Calculated properties

hafnium disulphide [P63/mmc, no. 194], F_S, at the chemical potential limit most favorable to the defect | r2SCAN+rVV10 with HSE06 band edges | E_f(q = +1, EF = E_VBM) -0.68 eV | E_f(q = 0, EF = E_VBM) 1.17 eV